First-principles data

When ordered CdTe0.75Se0.25 [Pmm2] is calculated with r2SCAN+rVV10, the highest phonon frequency is 188 cm-1, the highest longitudinal phonon frequency at gamma is 188 cm-1, the mean phonon frequency is 106 cm-1, the Debye temperature of the mean phonon frequency is 204 K, the widest phonon gap is 0 cm-1 and the zero point energy is 19.7 meV/atom.